Zr5GeN8 (space group No. 82) by TM (remark: doubtful: the cell and its end members may not have kept one structure) -> alloy formation enthalpy from the I-43d parent compounds Zr3N4 and Ge3N4 156.7 meV/atom